A dilute Sn impurity in alpha-Zr₅Si₄ was studied in DFT-r2SCAN, where its tin heat of solution equals -0.12 eV, its solution enthalpy ΔH_sol of Sn at the solid solubility limit equals 0.58 eV and its volume change per Sn solute atom equals 9.6 Å3.
Within DFT-r2SCAN, a dilute Sn solute in Co6Si2B (P-62m) is found to have a tin heat of solution of 1.61 eV, a solution enthalpy ΔH_sol of Sn at the solid solubility limit of 1.61 eV and a volume change per Sn solute atom of 10.0 Å3.